DFT results

cubic platinum (space group Fm$\bar{3}$m, cubic), migration of the phosphorus interstitial, in 1 bar PH$_{3}$ + 1 bar H$_{2}$, dilute limit assumed, compound phases excluded; r2SCAN + harmonic transition-state theory (remark: not checked against measurements; run without spin, though r2SCAN would give the crystal moments; the small cell strains the saddle, raising its energy; beyond the dilute limit, so only a formal value); log10 permeability in atoms/(m·s) at 800 °C: 15.8
amorphous Ga-Zn-O with Ga:Zn = 5:1, Zn atom (bonded to 5 O at 1.91 to 2.39 Å), sample 7, generated by quenching, no defect introduced; HSE06 on r2SCAN geometries (remark: such values missed their lab check; a learned potential made the glass; the sign means little, as η is near 1); zinc-67 quadrupolar coupling C_Q: -26.1 MHz